First-principles data

1. NbTaK2O6 (P4/mmm), neutral missing K atom, 30-atom cell, from the pure elements: SevenNet-l3i5+D3(BJ) (machine-learned potential) energy of formation 4.56 eV
2. In3GaN4 (Cm): MS2 (remark: doubtful: the gap is so narrow that the bands may be crossed or inverted) computed band gap 0.07 eV
3. In2YN3(010) (Immm), 7.2 Å film: PW91 (remark: doubtful: it includes the strain energy of another functional's geometry) specific surface energy 0.72 J m⁻²
4. ordered Hg0.5Mg0.5Te(11-20) (R3m), 6.9 Å film: r2SCAN electron affinity 3.86 eV
5. white tin (elemental tin), (100) surface, 17.3 Å film: PBEsol N(E) within ~0.2 eV of EF 0.482 states/eV per atom
6. tungstic oxide (P2_1/c), N-for-O substitution (site 2 of 3), 4.17% N: PBEsol cell parameter a 5.365 Å, b 5.350 Å, c-axis lattice parameter 7.762 Å, mean dopant–neighbour distance over the 2 closest atoms 1.937 Å, relative change in volume per atom 2.026 %
7. Ge2SiC (Pmn2_1): PBEsol average volume per atom 15.0 Å3/atom
8. MoW2Ta2 (Fmm2): PBEsol formation energy per atom -0.05 eV atom⁻¹
9. RhLaGe3(100) (I4mm), 8.8 Å film: r2SCAN N(E) within ~0.2 eV of EF 0.456 states/eV per atom
10. Cr2Te3 (R-3), neutral Cr vacancy (8-fold site), 30-atom cell: LDA N(E) within ~0.4 eV of EF 0.569 states/eV per atom, spin polarization ratio near the Fermi energy 3.98 %, max. atomic spin moment ms 2.523 Bohr magnetons
11. MoTaO4 (Pm), isolated sheet, 1 layer: rSCAN (remark: doubtful: it includes the strain energy of another functional's geometry) formation energy per atom -2.26 eV atom⁻¹
12. ordered Mg0.2Zn0.8O (Cm): WC (remark: doubtful: it includes the strain energy of another functional's geometry) formation energy per atom -1.78 eV atom⁻¹
13. rock-salt TiN (Fm-3m), (001) surface, 10.6 Å film: PBEsol work function 3.00 eV; vs measured: TiN (Fm-3m): work function = 3.74 eV (approximate value)
14. NiTh(100) (Pnma), 20.8 Å film: r2SCAN average distance from each atom to its closest neighbor 2.766 Å, film thickness t from the outermost nuclear positions 19.91 Å, smallest interatomic separation 2.659 Å
15. TiSiO4 (Cmmm), (100) surface, 12.5 Å film: LAK E_vac − E_VBM 8.04 eV
16. orthorhombic iron tetraboride(010), 5.3 Å film: PBE (remark: doubtful) N(E) within ~0.2 eV of EF 0.470 states/eV per atom
17. ordered PbS0.5Se0.5(11-20) (R-3m), 4.3 Å film: PBEsol electron affinity 3.09 eV
18. In2PAs (Pmn21), (100) surface, 4.3 Å film: PBE average distance from each atom to its closest neighbor 2.546 Å, film thickness t from the outermost nuclear positions 2.827 Å, smallest interatomic separation 2.510 Å
19. V2ZrN3(10-10) (P-3m1), 7.8 Å film: r2SCAN specific surface energy 1.89 J m⁻²
20. pyrite cobalt disulphide, neutral missing Co atom, 24-atom cell: PBEsol (remark: doubtful) total magnetization of the cell 3.192 Bohr magnetons
21. PbSb2O6-type CaSb2O6 (P-31m), (11-20) surface, 7.9 Å film: HSE06@PBE computed band gap 3.43 eV; vs measured: bulk CaSb2O6 (layered structure, P-31m): band gap = 3.6 eV
22. TaTiSi4(010) (Amm2), 7.1 Å film: PET-OMAD-S (machine-learned potential) specific surface energy 2.01 J m⁻²
23. GaAlTeSe (P3m1): LDA formation energy per atom -0.45 eV atom⁻¹
24. AlLaTe3 (I-4m2): PET-MAD-S 1.6 (machine-learned potential) average volume per atom 37.5 Å3/atom